NbSi2 (P6222), dissolved Ge, rich limits set by the pure elements or spontaneous vacancies, ignoring other compounds by optB86b-vdW on r²SCAN geometries (remark: not checked against measurements) => equilibrium activation energy of diffusion as an interstitial, from its most stable site (Nb-rich) 4.82 eV, equilibrium activation energy of diffusion as an interstitial, from its most stable site (Si-rich) 4.02 eV